Compound  Symmetry  System  experiment  Functional  Remark  Result
BiAlO3  P63/mmc  on the lattice of InAlO3  -  PET-OMat-S (machine-learned potential)  without LO-TO splitting  maximum zone-center phonon frequency (no LO-TO splitting) 961 cm-1
Mg2ZrTiO6  I4mm  at 5 GPa  -  HSE06  -  computed minimum direct energy gap 4.316 eV
Ti3MoSi8  Amm2  -  -  LDA  -  heat of formation -0.56 eV/atom
AuAsF4  Cmmm  -  -  HSE06@PBE  -  computed minimum direct energy gap 2.567 eV
SnSi5Ge6  C2  -1% biaxial strain in the (010) plane  -  PET-MAD-S 1.6 (machine-learned potential)  -  lowest optical phonon frequency at Γ (imaginary shown as negative) 77.48 cm-1
MgI2 (magnesium iodide)  R-3m  -2.4% biaxial strain in the (0001) plane, other dimensions held  -  PBE+D3(BJ)  -  lowest optical phonon frequency at Γ (imaginary shown as negative) 67.27 cm-1
Zn2SeTe  P3m1  -  ZnSe0.5Te0.5 (alloy, F-43m): band gap 2.3 eV  PBEsol  -  computed VBM–CBM gap 0.46 eV
Al2B3N3P2  Cm  at 5 GPa  -  r²SCAN  -  a-axis length 9.693 Å; unit-cell edge length b 3.042 Å; unit-cell edge length c 7.486 Å; density 3.205 g cm⁻³; mean distance to the closest neighbouring atom 1.702 Å; shortest center-to-vertex distance in the Al coordination polyhedron 1.862 Å